Within r2SCAN, F6 Pd1 Rb3 [P2<sub>1</sub>/c, no. 14] is found to have an electron effective mass m<sub>e</sub>* along the a direction of 4.2 m_0 and an electron effective mass along b of 4.2 m_0.

At2 Mn1 O6 [P2<sub>1</sub>, no. 4] was studied in r2SCAN+U, where its electron effective mass along b equals 0.79 m_0, its electron effective mass at 20° from [101] equals 1.3 m_0 and its electron effective mass at 9° from [10−1] equals 1.4 m_0.

Tl2CdSnSe4 [I-42m] was studied in r2SCAN+rVV10, where its in-plane electron effective mass m*<sub>ab</sub> equals 0.45 m_0 and its electron effective mass along [001] equals 0.71 m_0.

Within r2SCAN+U, Ca1 Cr1 O4 Rb1 [P2<sub>1</sub>/m, no. 11] is found to have an electron effective mass along b of 3.2 m_0 and an electron effective mass m<sub>e</sub>* along the a direction of 3.6 m_0.

C<sub>14</sub>H<sub>10</sub>O<sub>6</sub>S [P2<sub>1</sub>/m, no. 11] was studied in r2SCAN+rVV10, where its electron effective mass along b equals 0.52 m_0, its m<sub>e</sub>* at 6° from a equals 2.7 m_0 and its effective electron mass at 6° to the ab-plane normal equals 7.3 m_0.

Ga1 O6 Sb1 Sn1 [P-31c, no. 163] was studied in r2SCAN, where its in-plane electron effective mass m*<sub>ab</sub> equals 0.22 m_0 and its electron effective mass along [001] equals 0.23 m_0.

Within r2SCAN+U, Ga1 O5 V2 [C2/c, no. 15] is found to have an electron effective mass along b of 1.8 m_0, an electron effective mass m<sub>e</sub>* along the a direction of 1.9 m_0 and a conduction-band effective mass normal to the (001) plane of 6.5 m_0.

Ag1 K2 O12 Pu3 [C2/m, no. 12] was studied in r2SCAN, where its effective electron mass at 20° to the ab-plane normal equals 1.3 m_0 and its electron effective mass along b equals 1.6 m_0.